{"formula": "Si dangling bond (backed by two Si and one O) with P in place of the Si near the interface of HfO2 on Si(001)", "case": "0.5 Å into the Si from interface 1, the upper (001) face of Si against HfO2", "xc": "HISS", "remark": "one site in one model; not checked against measurements", "passivation reaction energy (negative if exothermic) exchanging atoms with black P and Si (Fermi level at mid-gap of Si) [eV]": -0.27}
{"formula": "Si dangling bond (backed by two N and one O) with P in place of the Si near the interface of Si4O5N2 on Si(001)", "case": "4.1 Å into the amorphous Si4O5N2 from interface 1", "xc": "HSE06", "remark": "one site in one model; includes a wider rearrangement of the stack; not checked against measurements", "passivation reaction energy (negative if exothermic) exchanging atoms with black P and Si (Fermi level at mid-gap of Si) [eV]": 0.45}
{"formula": "Si DB (three O back bonds) with the DB atom replaced by P near the interface of SiO2 on the (0001) and (000-1) faces of 4H-SiC", "case": "4.6 Å into the amorphous SiO2 from interface 1, the Si face, (0001), of 4H-SiC against SiO2", "xc": "HSE06", "remark": "one site in one model; not checked against measurements", "passivation reaction energy (negative if exothermic) exchanging atoms with black P and Si (Fermi level at mid-gap of 4H-SiC) [eV]": 0.96}